crystal, case, functional, remark, core-level In 3d binding-energy shift (relative to its element's mean in the defect-free film) [eV]
glassy InGaZnO4, "In atom (with a share of the trapped electrons; neighbours O at 2.11, 2.16 and 2.34 Å; nearest metal Ga at 2.62 Å; 1.58 Å from the defect) at an O vacancy (charge 0; the missing O was bonded to 1 In, 1 Ga and 1 Zn; nearest metals In at 1.6 Å, Ga at 1.6 Å, Zn at 2.7 Å, Zn at 3.1 Å and Ga at 3.4 Å)", HSE06 ΔSCF on r²SCAN geometries, not checked against measurements; a learned potential made the glass, -0.14
amorphous ternary oxide containing indium and zinc in a mole ratio of 5 to 1, "In atom (with a share of the trapped electrons; neighbours O at 2.09, 2.10 and 2.13 Å; nearest metal Zn at 2.59 Å; 1.66 Å from the defect) at an O vacancy (charge 0; the missing O was bonded to 1 In and 2 Zn; nearest metals In at 1.7 Å, Zn at 1.7 Å, Zn at 2.6 Å, In at 3.5 Å and In at 3.6 Å)", r²SCAN ΔSCF, not checked against measurements; a learned potential made the glass, -0.58